Computed values

At the vdW-DF-C09 level, La2Ru3Ni in R-3m, rhombohedral (remark: doubtful: the average over energy may be far from the value at the Fermi level itself, and can even change the other way) shows a density of states within about 0.4 eV of the Fermi level of 0.968 states/eV per atom.

At the HSE06 hybrid DFT level, CoNiCu2(11-20) in R3m, rhombohedral (5.0 Å thick) (remark: doubtful: it includes the strain energy of another functional's geometry) shows a surface energy of 1.58 J/m².

At the SCAN+rVV10 level, Mg8LaSb6 in R-3 shows a density of states within about 0.4 eV of the Fermi level of 0.205 states/eV per atom.

According to r2SCAN meta-GGA, AuSnAs in C2, monoclinic has a shortest distance between two atoms of 2.468 Å.

According to r2SCAN meta-GGA, Co8Cu(001) in I4/mmm, tetragonal (3.5 Å thick) has a net magnetic moment of 1.71 μB per atom.

At the HSE06 hybrid DFT level, Sc incorporated on the Zr sublattice (Sc_{Zr}) in YZr2Zn9 in C2/m, monoclinic (1 in every 6 substituted) shows a density of states within about 0.4 eV of the Fermi level of 0.526 states/eV per atom.

According to MACE-MPA-0 (machine-learned potential), Mg2NiPdO6 in R3, rhombohedral has a transverse speed of sound in a polycrystal of 3.333 km/s and an elastic Debye temperature of 509.2 K.

At the TASK level, CdTiN2 in Pna2_1, orthorhombic shows a calculated band gap of 2.97 eV.

According to HSE06 hybrid DFT, Pd incorporated on the Rh sublattice (Pd_{Rh}) in V6RhPt in Pm-3, cubic (1 in every 4 substituted) has a substitution energy of 1.09 eV.

According to r2SCAN meta-GGA, copper(II) molybdate-III(001) in P-1, triclinic (5.8 Å thick) (remark: not the ground state) has an electron affinity of 6.55 eV.

According to HSE06 hybrid DFT, Sc2SbS(11-20) in R3m, rhombohedral (9.3 Å thick) (remark: doubtful: it includes the strain energy of another functional's geometry) has a surface energy of 0.90 J/m².

At the DD-RSH-CAM level, hexagonal gallium(II) sulfide shows a calculated widest gap near the Fermi level of 2.729 eV and a calculated gap between filled and empty levels of 2.729 eV. When GaS (P63/mmc) is measured, the band gap is 2.5 eV.

According to PET-OMat-S (machine-learned potential), Co5InAl4(101) in P4/mmm, tetragonal (8.4 Å thick) has a surface energy of 2.23 J/m².

At the optB88-vdW level, a (010) film of CaPtGa2 (about 10 Å thick, with Ba for the outermost Ca) (remark: doubtful) shows a density of states within about 0.2 eV of the Fermi level of 0.555 states/eV per atom.

At the PBEsol+DMFT level, CrTaC2 in R-3m, rhombohedral shows a largest lasting moment of a d shell in the paramagnet of 1.134 μB and a largest instantaneous moment of a d shell of 2.166 μB.

At the HSE06 hybrid DFT level, Cs2PtF4Cl2 in I4/mmm, tetragonal shows a lattice constant a of 7.111 Å, a lattice constant c of 8.691 Å, a density of 4.592 g/cm³, a mean distance to the nearest neighbour of 2.345 Å and a mean distance from Cl to its nearest neighbour of 2.302 Å.